At the r2SCAN+rVV10 level, ZrCl₄ adsorbed on an α-cristobalite SiO₂(101) slab carrying 4.9 Si-H per nm² (coverage 0.61 per nm², intact) shows a net Bader charge on the adsorbate of -0.01 e and a vacuum level shift on adsorption of 0.46 eV.

According to HSE06, a Sc_Zr-Al_Zr pair in m-ZrO₂ (charge -1, spin 1/2, about C1 symmetry, nucleus: Al with 6 O at 1.86 to 2.05 Å, part of the defect, 2.05 Å from the atom with the most spin) (remark: this charge is never the stable one; the isotropic part lacks core polarization) has a principal ²⁷Al hyperfine value (smallest in size) of -16.8 MHz, a principal ²⁷Al hyperfine value (middle in size) of -19.6 MHz and a principal ²⁷Al hyperfine value (largest in size) of -19.6 MHz.

At the harmonic transition-state theory on r2SCAN+rVV10//rev-vdW-DF2 level, the reaction Me-amd* → CH3NC(CH3)NCH2* + H* on Ru(10-15) precovered with 17.7 Si per nm² (1.35 nm² cell, Me-amd: N,N'-dimethylacetamidinate) (remark: the same calculation in rev-vdW-DF2 missed its lab check on clean surfaces' barriers; the surface itself rearranges; the layer rearranges into a lower form than its reference; the layer is metastable; a lower path, on which other bonds change too, may exist) shows a log10 of the forward rate constant in s⁻¹ (200 °C) of -3.6, a log10 of the forward rate constant in s⁻¹ (300 °C) of -0.7 and a log10 of the forward rate constant in s⁻¹ (400 °C) of 1.3.

At the rev-vdW-DF2 level, W on Te's site in free-standing monolayer 2H-MoTe2 shows a most stable charge with Fermi level in mid gap of 0.00 e.

According to HSE06, a near-interface N vacancy complexed with 2 H atoms at Al₂O₃/GaN(0001) (1.5 Å into the GaN from interface 1, the Ga face, (0001), of GaN against Al2O3) (remark: one site in one model; a metastable level; this method missed its lab check) has a transition level above valence band of GaN (+2/+1) of 1.14 eV, a transition level above valence band of GaN (+1/0) of 3.14 eV and a transition level above valence band of GaN (0/-1) of 2.63 eV.

At the RPBE on r2SCAN+rVV10 geometries level, a zero-bias MIM junction of FE Hf₀.₅Zr₀.₅O₂(001) (Pca2_1) with W(110) on both sides (8 cation planes thick, ordered alloy, bcc W strained to fit the film, abrupt single-domain model, polarization counted from cubic fluorite, with 1/2 N added for each outermost cation at its top interface, at the top electrode) (remark: the same calculation in r2SCAN+rVV10 missed its lab check; includes any change in the interface's bonding) shows a change in the electron barrier on polarization switching (pointing away from the electrode minus toward it) of -0.23 eV.

At the rev-vdW-DF2//r2SCAN+rVV10 level, the reaction Ca* + 2 HCl(g) + 2 NH3(g) → Ca vacancy holding 2 H + CaCl2(NH3)2(g) at a top Ca atom (originally bonded to 5 O) on clean CaO(100) slab (1.37 nm² cell) (remark: not checked against measurements) shows an overall reaction energy per atom removed of -1.73 eV.

At the HSE06 level, a W_Hf-Lu_Hf pair in baddeleyite-type HfO₂ (charge 0, spin 1/2, about C1 symmetry, nucleus: O with 1 W at 1.93 Å and 2 Hf at 2.15 to 2.17 Å, 1.93 Å from the atom with the most spin) shows a principal ¹⁷O hyperfine value (smallest in size) of 6.60 MHz, a principal ¹⁷O hyperfine value (middle in size) of -7.61 MHz, a principal ¹⁷O hyperfine value (largest in size) of 12.0 MHz and a core-polarization part of the isotropic ¹⁷O hyperfine coupling of 0.60 MHz.